Calculated properties

| Crystal | Symmetry | Method | Volume [Å³ per atom] |
|---|---|---|---|
| Ge2ZrSnO6 | Amm2 | GGA-PBEsol | 13.5 |